| compound | space group | system | method | calculated band gap Eg [eV] |
|---|---|---|---|---|
| PbSn4S5 | I4/mmm | +1.6% biaxial strain in the (001) plane | hybrid DFT (HSE06) | 0.28 |
| SnCdO2 | P4mm | - | HSE06@PBE | 1.17 |